Computed values

Formula	Symmetry	System	Theory	Result
orthorhombic TlKSeS	Ima2, orthorhombic	-	MS-B86bl	orientationally averaged effective hole mass (harmonic average) 1.143 m₀; ΔH_mix relative to KTlSe2 (I4/mcm) and KTlS2 (I4/mcm) 4.489 meV atom⁻¹
tetragonal Au2Mo3	I4/mmm, tetragonal	-	PBEsol	bulk modulus 224 GPa
tetragonal BeSiSb2	I-42d, tetragonal	-	HISS+SOC	computed energy gap 0.93 eV
rhombohedral Ga3RuMg2	R-3m, rhombohedral	(0001) biaxial strain, ε = -3%	LDA	near-Fermi-level density of states (DOS, window half-width ≈ 0.2 eV) 0.364 states/eV per atom